First-principles data

[HSE06 hybrid DFT] m-HfO₂, S-on-O substitution, q = +3, S = 1/2, 3-fold coordinated O site with a mean Hf–O distance of 2.08 Å, approximate C1 symmetry (remark: this charge is never the stable one): net spin on all the Hf atoms = 0.04 electrons, net spin on all the O atoms = 0.47 electrons, net spin on all the S atoms = 0.50 electrons